First-principles data

formula	symmetry	case	functional	volume per atom [Å^3/atom]
HfTa	Pm-3m	-2.25% biaxial strain in the (001) plane	HSEsol	19.9